compound	symmetry	method	result
CaNi4B	#191	r2SCAN meta-GGA	averaged Ca self-IFC 100 N/m; averaged Ni self-IFC 143 N/m; averaged B self-IFC 184 N/m
SrAu2O4	I41/a	r2SCAN meta-GGA	averaged Sr self-IFC 102 N/m; averaged Au self-IFC 469 N/m; averaged O self-IFC 219 N/m
Mg3Ni20P6	#225	r2SCAN meta-GGA	averaged Mg self-IFC 85 N/m; averaged Ni self-IFC 153 N/m; averaged P self-IFC 278 N/m
KH3F4	#167	r2SCAN meta-GGA	averaged K self-IFC 43 N/m; averaged H self-IFC 199 N/m; averaged F self-IFC 203 N/m
SrHfTe3	C2/m	r2SCAN+rVV10	averaged Sr self-IFC 72 N/m; averaged Hf self-IFC 116 N/m; averaged Te self-IFC 89 N/m
CuMg2InSe4	Cm	r2SCAN+rVV10	averaged Cu self-IFC 52 N/m; averaged Mg self-IFC 103 N/m; averaged In self-IFC 133 N/m; averaged Se self-IFC 120 N/m
cesium cadmium nitrite	#146	r2SCAN meta-GGA	averaged Cs self-IFC 39 N/m; averaged Cd self-IFC 95 N/m; averaged N self-IFC 649 N/m; averaged O self-IFC 360 N/m
CrTiF6	P-1	r2SCAN+U	averaged Cr self-IFC 435 N/m; averaged Ti self-IFC 346 N/m; averaged F self-IFC 134 N/m
RbK(BH4)2	#166	r2SCAN meta-GGA	averaged Rb self-IFC 31 N/m; averaged K self-IFC 31 N/m; averaged B self-IFC 485 N/m; averaged H self-IFC 137 N/m
K3Y(BO3)2	#58	r2SCAN meta-GGA	averaged K self-IFC 52 N/m; averaged Y self-IFC 249 N/m; averaged B self-IFC 595 N/m; averaged O self-IFC 288 N/m
CsY(SeO3)Cl2	P21/c	r2SCAN+rVV10	averaged Cs self-IFC 28 N/m; averaged Y self-IFC 213 N/m; averaged Se self-IFC 564 N/m; averaged Cl self-IFC 50 N/m; averaged O self-IFC 240 N/m
PbTi2O5	#59	r2SCAN meta-GGA	averaged Pb self-IFC 83 N/m; averaged Ti self-IFC 468 N/m; averaged O self-IFC 204 N/m